Calculated properties

formula  case  theory  remark  result
gaseous TiCl3(NEt2)  name: trichloro(diethylamido)titanium  binary-encounter-Bethe (BEB) theory on G0W0 levels//ωB97X-D3(BJ)  not checked against measurements  Maxwell-averaged electron ionisation rate coefficient ⟨σv⟩ at Te = 2 eV 5.1e-16 m³/s; Maxwell-averaged electron ionisation rate coefficient ⟨σv⟩ at Te = 3 eV 4.8e-15 m³/s; Maxwell-averaged electron ionisation rate coefficient ⟨σv⟩ at Te = 5 eV 3.4e-14 m³/s; Maxwell-averaged electron ionisation rate coefficient ⟨σv⟩ at Te = 10 eV 1.9e-13 m³/s
gaseous HCHO  name: formaldehyde  binary-encounter-Bethe (BEB) theory on G0W0 levels//ωB97X-D3(BJ)  not checked against measurements  Maxwell-averaged electron ionisation rate coefficient ⟨σv⟩ at Te = 2 eV 4.8e-17 m³/s; Maxwell-averaged electron ionisation rate coefficient ⟨σv⟩ at Te = 3 eV 4.7e-16 m³/s; Maxwell-averaged electron ionisation rate coefficient ⟨σv⟩ at Te = 5 eV 3.7e-15 m³/s; Maxwell-averaged electron ionisation rate coefficient ⟨σv⟩ at Te = 10 eV 2.3e-14 m³/s
gaseous BMe3(OH2)  name: aquatrimethylboron  binary-encounter-Bethe (BEB) theory on G0W0 levels//ωB97X-D3(BJ)  not checked against measurements  Maxwell-averaged electron ionisation rate coefficient ⟨σv⟩ at Te = 2 eV 2.7e-16 m³/s; Maxwell-averaged electron ionisation rate coefficient ⟨σv⟩ at Te = 3 eV 2.5e-15 m³/s; Maxwell-averaged electron ionisation rate coefficient ⟨σv⟩ at Te = 5 eV 1.8e-14 m³/s; Maxwell-averaged electron ionisation rate coefficient ⟨σv⟩ at Te = 10 eV 1e-13 m³/s
gaseous Mg(OAc)  name: (acetato)magnesium  binary-encounter-Bethe (BEB) theory on G0W0 levels//ωB97X-D3(BJ)  not checked against measurements  Maxwell-averaged electron ionisation rate coefficient ⟨σv⟩ at Te = 2 eV 8.5e-16 m³/s; Maxwell-averaged electron ionisation rate coefficient ⟨σv⟩ at Te = 3 eV 4.2e-15 m³/s; Maxwell-averaged electron ionisation rate coefficient ⟨σv⟩ at Te = 5 eV 1.9e-14 m³/s; Maxwell-averaged electron ionisation rate coefficient ⟨σv⟩ at Te = 10 eV 8.2e-14 m³/s
gaseous SiCl2(PH3)  name: dichloro(phosphine)silicon  binary-encounter-Bethe (BEB) theory on G0W0 levels//ωB97X-D3(BJ)  not checked against measurements  Maxwell-averaged electron ionisation rate coefficient ⟨σv⟩ at Te = 2 eV 6.5e-16 m³/s; Maxwell-averaged electron ionisation rate coefficient ⟨σv⟩ at Te = 3 eV 4.7e-15 m³/s; Maxwell-averaged electron ionisation rate coefficient ⟨σv⟩ at Te = 5 eV 2.7e-14 m³/s; Maxwell-averaged electron ionisation rate coefficient ⟨σv⟩ at Te = 10 eV 1.3e-13 m³/s
gaseous Co(NMe2)2  name: bis(dimethylamido)cobalt  binary-encounter-Bethe (BEB) theory on G0W0 levels//ωB97X-D3(BJ)  not checked against measurements  Maxwell-averaged electron ionisation rate coefficient ⟨σv⟩ at Te = 2 eV 1e-15 m³/s; Maxwell-averaged electron ionisation rate coefficient ⟨σv⟩ at Te = 3 eV 6.2e-15 m³/s; Maxwell-averaged electron ionisation rate coefficient ⟨σv⟩ at Te = 5 eV 3.3e-14 m³/s; Maxwell-averaged electron ionisation rate coefficient ⟨σv⟩ at Te = 10 eV 1.6e-13 m³/s
gaseous Co(CO)(NO)  name: carbonyl(nitrosyl)cobalt  binary-encounter-Bethe (BEB) theory on Hartree-Fock orbitals with an ωB97M-V threshold  not checked against measurements; its ionization threshold is unsure; Hartree-Fock's electronic state differs from DFT's, so it's rougher; spin-contaminated  Maxwell-averaged electron ionisation rate coefficient ⟨σv⟩ at Te = 3 eV 1.9e-15 m³/s
gaseous SiFI  name: fluoroiodosilylene  binary-encounter-Bethe (BEB) theory on G0W0 levels//ωB97X-D3(BJ)  not checked against measurements  Maxwell-averaged electron ionisation rate coefficient ⟨σv⟩ at Te = 2 eV 4.5e-16 m³/s; Maxwell-averaged electron ionisation rate coefficient ⟨σv⟩ at Te = 3 eV 3.3e-15 m³/s; Maxwell-averaged electron ionisation rate coefficient ⟨σv⟩ at Te = 5 eV 1.8e-14 m³/s; Maxwell-averaged electron ionisation rate coefficient ⟨σv⟩ at Te = 10 eV 8.2e-14 m³/s
gaseous BCl  name: boron monochloride  binary-encounter-Bethe (BEB) theory on G0W0 levels//ωB97X-D3(BJ)  not checked against measurements  Maxwell-averaged electron ionisation rate coefficient ⟨σv⟩ at Te = 2 eV 1.4e-16 m³/s; Maxwell-averaged electron ionisation rate coefficient ⟨σv⟩ at Te = 3 eV 1.1e-15 m³/s; Maxwell-averaged electron ionisation rate coefficient ⟨σv⟩ at Te = 5 eV 7.4e-15 m³/s; Maxwell-averaged electron ionisation rate coefficient ⟨σv⟩ at Te = 10 eV 3.8e-14 m³/s
gaseous MoCl4(OH)  name: tetrachloro(hydroxo)molybdenum  binary-encounter-Bethe (BEB) theory on Hartree-Fock orbitals with an ωB97M-V threshold  not checked against measurements; its ionization threshold is unsure  Maxwell-averaged electron ionisation rate coefficient ⟨σv⟩ at Te = 2 eV 2.4e-16 m³/s; Maxwell-averaged electron ionisation rate coefficient ⟨σv⟩ at Te = 3 eV 2.4e-15 m³/s
gaseous tBuCOOH  name: pivalic acid  binary-encounter-Bethe (BEB) theory on G0W0 levels//ωB97X-D3(BJ)  not checked against measurements  Maxwell-averaged electron ionisation rate coefficient ⟨σv⟩ at Te = 2 eV 1.9e-16 m³/s; Maxwell-averaged electron ionisation rate coefficient ⟨σv⟩ at Te = 3 eV 2e-15 m³/s; Maxwell-averaged electron ionisation rate coefficient ⟨σv⟩ at Te = 5 eV 1.6e-14 m³/s; Maxwell-averaged electron ionisation rate coefficient ⟨σv⟩ at Te = 10 eV 9.8e-14 m³/s
gaseous Ti(OMe)4  name: tetramethoxotitanium  binary-encounter-Bethe (BEB) theory on G0W0 levels//ωB97X-D3(BJ)  not checked against measurements  Maxwell-averaged electron ionisation rate coefficient ⟨σv⟩ at Te = 2 eV 4.7e-16 m³/s; Maxwell-averaged electron ionisation rate coefficient ⟨σv⟩ at Te = 3 eV 4e-15 m³/s; Maxwell-averaged electron ionisation rate coefficient ⟨σv⟩ at Te = 5 eV 2.8e-14 m³/s; Maxwell-averaged electron ionisation rate coefficient ⟨σv⟩ at Te = 10 eV 1.5e-13 m³/s
gaseous CdH2  name: cadmium dihydride  binary-encounter-Bethe (BEB) theory on G0W0 levels//ωB97X-D3(BJ)  not checked against measurements  Maxwell-averaged electron ionisation rate coefficient ⟨σv⟩ at Te = 2 eV 1.7e-16 m³/s; Maxwell-averaged electron ionisation rate coefficient ⟨σv⟩ at Te = 3 eV 1.4e-15 m³/s; Maxwell-averaged electron ionisation rate coefficient ⟨σv⟩ at Te = 5 eV 8.4e-15 m³/s; Maxwell-averaged electron ionisation rate coefficient ⟨σv⟩ at Te = 10 eV 4.1e-14 m³/s
gaseous AlMeBr  name: bromo(methyl)aluminium  binary-encounter-Bethe (BEB) theory on G0W0 levels//ωB97X-D3(BJ)  not checked against measurements  Maxwell-averaged electron ionisation rate coefficient ⟨σv⟩ at Te = 2 eV 5.8e-16 m³/s; Maxwell-averaged electron ionisation rate coefficient ⟨σv⟩ at Te = 3 eV 3.9e-15 m³/s; Maxwell-averaged electron ionisation rate coefficient ⟨σv⟩ at Te = 5 eV 2.1e-14 m³/s; Maxwell-averaged electron ionisation rate coefficient ⟨σv⟩ at Te = 10 eV 9.5e-14 m³/s
gaseous AsH2(OH)  name: hydroxyarsine  binary-encounter-Bethe (BEB) theory on G0W0 levels//ωB97X-D3(BJ)  not checked against measurements  Maxwell-averaged electron ionisation rate coefficient ⟨σv⟩ at Te = 2 eV 1.6e-16 m³/s; Maxwell-averaged electron ionisation rate coefficient ⟨σv⟩ at Te = 3 eV 1.4e-15 m³/s; Maxwell-averaged electron ionisation rate coefficient ⟨σv⟩ at Te = 5 eV 9.4e-15 m³/s; Maxwell-averaged electron ionisation rate coefficient ⟨σv⟩ at Te = 10 eV 4.8e-14 m³/s
gaseous IrCp(OH2)  name: aqua(cyclopentadienyl)iridium  binary-encounter-Bethe (BEB) theory on Hartree-Fock orbitals with an ωB97M-V threshold  not checked against measurements; a ground state's spin is unsure  Maxwell-averaged electron ionisation rate coefficient ⟨σv⟩ at Te = 2 eV 2.3e-15 m³/s; Maxwell-averaged electron ionisation rate coefficient ⟨σv⟩ at Te = 3 eV 1e-14 m³/s
gaseous MgI  name: magnesium monoiodide  binary-encounter-Bethe (BEB) theory on G0W0 levels//ωB97X-D3(BJ)  not checked against measurements  Maxwell-averaged electron ionisation rate coefficient ⟨σv⟩ at Te = 2 eV 1.1e-15 m³/s; Maxwell-averaged electron ionisation rate coefficient ⟨σv⟩ at Te = 3 eV 6.5e-15 m³/s; Maxwell-averaged electron ionisation rate coefficient ⟨σv⟩ at Te = 5 eV 2.9e-14 m³/s; Maxwell-averaged electron ionisation rate coefficient ⟨σv⟩ at Te = 10 eV 1.1e-13 m³/s
gaseous CF3OCH3  name: methyl trifluoromethyl ether  binary-encounter-Bethe (BEB) theory on G0W0 levels//ωB97X-D3(BJ)  not checked against measurements  Maxwell-averaged electron ionisation rate coefficient ⟨σv⟩ at Te = 2 eV 3.3e-17 m³/s; Maxwell-averaged electron ionisation rate coefficient ⟨σv⟩ at Te = 3 eV 4.8e-16 m³/s; Maxwell-averaged electron ionisation rate coefficient ⟨σv⟩ at Te = 5 eV 5.1e-15 m³/s; Maxwell-averaged electron ionisation rate coefficient ⟨σv⟩ at Te = 10 eV 3.9e-14 m³/s
gaseous Ir(O2CH)  name: (formato)iridium  binary-encounter-Bethe (BEB) theory on G0W0 levels//ωB97X-D3(BJ)  not checked against measurements; a ground state's spin is unsure  Maxwell-averaged electron ionisation rate coefficient ⟨σv⟩ at Te = 2 eV 7.1e-16 m³/s; Maxwell-averaged electron ionisation rate coefficient ⟨σv⟩ at Te = 3 eV 4.5e-15 m³/s; Maxwell-averaged electron ionisation rate coefficient ⟨σv⟩ at Te = 5 eV 2.3e-14 m³/s; Maxwell-averaged electron ionisation rate coefficient ⟨σv⟩ at Te = 10 eV 1e-13 m³/s
gaseous GeHMe  name: hydrido(methyl)germanium  binary-encounter-Bethe (BEB) theory on G0W0 levels//ωB97X-D3(BJ)  not checked against measurements  Maxwell-averaged electron ionisation rate coefficient ⟨σv⟩ at Te = 2 eV 4.5e-16 m³/s; Maxwell-averaged electron ionisation rate coefficient ⟨σv⟩ at Te = 3 eV 2.9e-15 m³/s; Maxwell-averaged electron ionisation rate coefficient ⟨σv⟩ at Te = 5 eV 1.6e-14 m³/s; Maxwell-averaged electron ionisation rate coefficient ⟨σv⟩ at Te = 10 eV 6.8e-14 m³/s
gaseous Ti(NCO)4  name: tetrakis(isocyanato)titanium  binary-encounter-Bethe (BEB) theory on G0W0 levels//ωB97X-D3(BJ)  not checked against measurements  Maxwell-averaged electron ionisation rate coefficient ⟨σv⟩ at Te = 2 eV 2.4e-16 m³/s; Maxwell-averaged electron ionisation rate coefficient ⟨σv⟩ at Te = 3 eV 2.5e-15 m³/s; Maxwell-averaged electron ionisation rate coefficient ⟨σv⟩ at Te = 5 eV 1.9e-14 m³/s; Maxwell-averaged electron ionisation rate coefficient ⟨σv⟩ at Te = 10 eV 1.2e-13 m³/s
gaseous BH2(OtBu)  name: (tert-butoxy)borane  binary-encounter-Bethe (BEB) theory on G0W0 levels//ωB97X-D3(BJ)  not checked against measurements  Maxwell-averaged electron ionisation rate coefficient ⟨σv⟩ at Te = 2 eV 1.8e-16 m³/s; Maxwell-averaged electron ionisation rate coefficient ⟨σv⟩ at Te = 3 eV 2e-15 m³/s; Maxwell-averaged electron ionisation rate coefficient ⟨σv⟩ at Te = 5 eV 1.6e-14 m³/s; Maxwell-averaged electron ionisation rate coefficient ⟨σv⟩ at Te = 10 eV 9.6e-14 m³/s
gaseous Co(MeCp)(C4H6)  name: (butadiene)(methylcyclopentadienyl)cobalt  binary-encounter-Bethe (BEB) theory on G0W0 levels//ωB97X-D3(BJ)  not checked against measurements  Maxwell-averaged electron ionisation rate coefficient ⟨σv⟩ at Te = 2 eV 1.4e-15 m³/s; Maxwell-averaged electron ionisation rate coefficient ⟨σv⟩ at Te = 3 eV 8.3e-15 m³/s; Maxwell-averaged electron ionisation rate coefficient ⟨σv⟩ at Te = 5 eV 4.5e-14 m³/s; Maxwell-averaged electron ionisation rate coefficient ⟨σv⟩ at Te = 10 eV 2.1e-13 m³/s
gaseous MgCl(NEtMe)  name: chloro(ethylmethylamido)magnesium  binary-encounter-Bethe (BEB) theory on G0W0 levels//ωB97X-D3(BJ)  not checked against measurements  Maxwell-averaged electron ionisation rate coefficient ⟨σv⟩ at Te = 2 eV 6.6e-16 m³/s; Maxwell-averaged electron ionisation rate coefficient ⟨σv⟩ at Te = 3 eV 4.6e-15 m³/s; Maxwell-averaged electron ionisation rate coefficient ⟨σv⟩ at Te = 5 eV 2.7e-14 m³/s; Maxwell-averaged electron ionisation rate coefficient ⟨σv⟩ at Te = 10 eV 1.3e-13 m³/s